Computed values

TaAg₂In intermetallic (space group #10) by DFT-PBEsol → average distance from the Ta site to its 14 nearest neighbors 3.025 Å
ordered Ta₀.₅Nb₀.₅Mo (space group #6) by DFT-r2SCAN → average distance from the Ta site to its 14 nearest neighbors 2.975 Å